MgRu<sub>6</sub>As<sub>4</sub> in P-6m2, neutral magnesium-on-arsenic antisite defect (6-fold site), 33-atom cell, from the pure elements by HSE06 (remark: doubtful: it includes the strain energy of another functional's geometry) → defect formation enthalpy ΔH<sub>f</sub> 3.13 eV
NbPt<sub>12</sub>Al<sub>3</sub> in P4/mmm, neutral platinum vacancy (site 4 of 5), 32-atom cell, from the pure elements by HSE06 (remark: doubtful: it includes the strain energy of another functional's geometry) → defect formation enthalpy ΔH<sub>f</sub> 1.99 eV